Compound  Space group  System  Theory  Remark  Result  lab value
Li2NiMn3O8  R-3m  +1% biaxial strain in the (0001) plane, other dimensions held  PBE  not the ground state  net spin moment 0.79 μB/atom  unstrained LiNi0.5Mn1.5O4 (alloy, spinel): saturation moment per atom = 0.469 μB (4.2 K)
PtNiCu2  C2/m  +3% biaxial strain in the (010) plane  EAM (force field)  -  mean atomic volume 12.1 A^3/atom  -